DFT results

Cu1 Ir1 S4 Si1 [Imma, no. 74] / PET-OMat-S (machine-learned potential) (remark: without LO-TO splitting) / top zone-centre optical mode 441 cm⁻¹
zirconium ditelluride [R-3m, no. 166] / LDA (remark: without LO-TO splitting) / top zone-centre optical mode 218 cm⁻¹